Within r2SCAN+rVV10, the etch step (*Si)(*SiH)2Si• + CH3Cl(g) → (*Si)(*SiH)2SiCl + CH3(g) (the dangling bond taking Cl from CH3Cl) on H-Si(110) surface with each top Si atom singly terminated (in-plane cell area of 1.25 nm²) (remark: not checked against measurements) is found to have an adsorption energy E$_{ads}$ before reaction (negative = exothermic) of -0.19 eV, an energy of reaction for infinitely separated reactants and products of -0.59 eV, a ΔE (separated reactants → adsorbed products) of -0.68 eV and an E$_{des}$ of the gaseous product of 0.10 eV.

The etch step (*Ge)2(*GeH)Ge(SH) + H2O(g) → (*Ge)2(*GeH)Ge(OH) + H2S(g) (H2O replacing SH) on (2×1)-reconstructed Ge(100) with SH/H-capped dimers (one of each per dimer), every SH on the same side of the row (one Ge atom whose starting neighbours are S at 2.26, Ge at 2.45, Ge at 2.46 and Ge at 2.50 Å, A = 1.28 nm²) was studied in RPBE//r2SCAN+rVV10 (remark: not checked against measurements), where its E$_{ads}$ before reaction (negative = bound) equals -0.06 eV, its reaction energy at infinite separation of both reactants and products equals 0.37 eV, its reaction energy from the separated reactants to the separated products, at the best site found equals 0.31 eV, its ΔE$_{rxn}$ (separated reactants → adsorbed products, before desorption) equals 0.63 eV and its E$_{des}$(product) equals -0.25 eV.

The reaction O-WCl4* + N2H4 → O-WCl3(NHNH2)* + HCl (co-reactant's ligand exchange; following O-H* + WCl5 → O-WCl4* + HCl; the grafted W is bonded to one O and one OH of the surface) on α-cristobalite SiO$_{2}$(101) with 4.9 Q3 silanols (single Si-OH) per nm² (surface supercell of 1.63 nm²) was studied in rev-vdW-DF2//r2SCAN+rVV10 (remark: not checked against measurements), where its E$_{ads}$ before reaction (negative = bound) equals -1.68 eV and its reaction energy at the most stable site found, from separated reactants to separated products equals -0.44 eV.

Within ωB97M-V//r2SCAN+rVV10, the reaction O-H* + FeCp2 → O-Fe(C5H5)* + CpH (first ligand exchange) on hydroxylated monoclinic HfO2(-111), with 2.3 terminal OH and 2.3 bridging OH per nm² (1.31 nm² cell) (remark: not checked against measurements) is found to have an E$_{ads}$ before reaction (negative = bound) of -0.89 eV, an E$_{rxn}$ (separated products vs. separated reactants) of 0.29 eV and a reaction energy at the most stable site found, from separated reactants to separated products of 0.60 eV.